Computed values

amorphous InGaZnO4 of low density (4.75 g/cm³), Ga atom (bonded to 4 O; 2.65 Å from the defect) at interstitial H (charge +1; as a hydroxyl; nearest metals Zn at 2.4 Å, Zn at 2.4 Å, Ga at 2.7 Å, In at 2.9 Å and Zn at 3.4 Å)
functional: r2SCAN
remark: not checked against measurements; a learned potential made the glass; without the cell's charged background, about 0.2 eV higher per unit of positive charge; with the core hole its sign may differ
initial-state Ga 1s binding-energy shift (relative to its element's mean in the defect-free film): 0.44 eV
initial-state Ga 1s binding-energy shift (relative to the same atom without the defect): 0.23 eV

clean m-HfO₂(-111), Cl atom (bonded to Si; Cl-Si 2.11 Å) of intact adsorbed SiCl4, coverage 0.76 × 10¹⁴ cm⁻²
functional: HSE06 ΔSCF on r2SCAN+rVV10 geometries
remark: not checked against measurements; at best metastable, as a reacted form is lower
core-level Cl 2p3/2 binding-energy shift (relative to Cl bonded to Si in gaseous SiCl4): -2.46 eV

Au (No. 225), substitutional Mo impurity
functional: PBEsol + defect scattering theory
remark: the functionals differ widely
residual resistivity in the dilute limit: 15.3 μΩ cm per at.%

Os2Al3 (I4/mmm), interstitial Os
functional: PBEsol
remark: not checked against measurements; its lowest form is Os on Al's site plus Al interstitial; uses lower magnetic states in which it wasn't relaxed
effective formation energy (stoichiometric crystal at 300 °C): 6.37 eV
binding energy (positive if they attract) (Os on Al's site and Al interstitial): 0.12 eV